Compound, Case, Functional, Remark, "Energy change from the bare film (per pair of charges put on the faces, taking up NH3, negative if favorable) [eV]"
a free-standing (0001) film of 6 cation layers cut from wurtzite (P63mc) AlN, "2×2 cell, with 1 × (NH2⁻ added on the positive face and H⁺ added on the negative face) per 33 Å² cell", PBEsol on r2SCAN+rVV10 geometries, "not checked against measurements; unsure, as the film's gap is nearly or fully closed in r2SCAN+rVV10; without spin, though a triplet is lower in r2SCAN+rVV10; includes the effect of the field from its faces' net charge; the bare film is only metastable; it may have no barrier to the lower form; only metastable", -5.036